Computed values

With r2SCAN, we obtain for La2PtAs2 (space group P63/mmc, #194) an a of 4.376 Å and a unit-cell edge length c of 15.35 Å.
With LDA, we obtain for a (110) film of Fe2Ge (about 11 Å thick, with Ru for the outermost Fe) an electron work function of 4.61 eV.